Calculated properties

TaWMoP3 in Pmm2, orthorhombic was studied in HSE, where its electronic density of states near the Fermi level (within about 0.4 eV) equals 0.293 states/eV per atom.

A (311)-oriented surface of L12 Ni3Al (t_film = 4.2 Å) was studied in PBEsol+SOC, where its net magnetic moment μ equals 0.15 μ_B/atom.

Within r²SCAN, Ta substituting for Y (site 2 of 2) in Y3Pd12In in P4/mmm (1 in 6) is found to have an electronic density of states near the Fermi level (within about 0.4 eV) of 0.458 states/eV per atom.

Within PET-OMat-S (machine-learned potential), a neutral Si-site vacancy (V_Si) (site 3 of 7) in Sn5Si7 in Pmm2, orthorhombic (supercell of 24 atoms, under tin-rich conditions) is found to have an energy of formation of 2.32 eV.

Ni substituting for Pt in NbPt2 in Immm (1 in 18) was studied in optPBE-vdW, where its electronic density of states near the Fermi level (within about 0.4 eV) equals 0.610 states/eV per atom.

Rb3CrH6 in Fm-3m, cubic was studied in HSE, where its cell volume per atom equals 17.4 Å3/atom.

Cs substituting for Ba in Ba4Sb3 in I-43d (1 in 16) was studied in DFT-LDA, where its electronic density of states near the Fermi level (within about 0.4 eV) equals 1.007 states/eV per atom.

A (110)-oriented surface of VMoFe2 in P4/mmm, tetragonal (t_film = 7.7 Å) was studied in PBEsol+DMFT, where its theoretical E_gap equals 0.00 eV.

Cu substituting for Ag in LaPd4Ag2 in I4/mmm (1 in 8) was studied in r²SCAN, where its substitution energy E_sub equals 0.08 eV.

Pb substituting for Sn (site 1 of 2) in MoPd12Sn3 in P4/mmm (1 in 6) was studied in r²SCAN, where its a-axis length equals 3.984 Å, its length of lattice vector c equals 15.98 Å, its mean dopant-site bond length (CN = 12) equals 2.857 Å and its atomic volume change ΔΩ/Ω0 equals 0.667 %.

Within GGA-PBEsol, a neutral C interstitial in Ru2Rh in P-3m1 (54-atom cell) is found to have an electronic density of states near the Fermi level (within about 0.4 eV) of 1.001 states/eV per atom.

A neutral Sn-site vacancy (V_Sn) (site 1 of 3) in Ni2InSn in Pmm2, orthorhombic (24-atom supercell) was studied in BEEF-vdW, where its electronic density of states near the Fermi level (within about 0.4 eV) equals 0.552 states/eV per atom.

Within HSE, a (111)-oriented surface of Y6Al2C in Fm-3m, cubic (t_film = 11.1 Å) is found to have an electronic density of states near the Fermi level (within about 0.2 eV) of 0.490 states/eV per atom.

A (100)-oriented surface of LaAgGa2Al in I-4m2, tetragonal (t_film = 8.5 Å) was studied in SG4, where its specific surface energy equals 1.40 J/m².

A (010)-oriented surface of CdGePAs in Cc, monoclinic (t_film = 16.5 Å) was studied in PBEsol+D3(BJ), where its electron affinity (EA) equals 4.38 eV.

Within GGA-PBEsol, the (010) surface of YMoN3 in P21/m (5.4 Å film) is found to have an E_vac − E_VBM of 4.09 eV.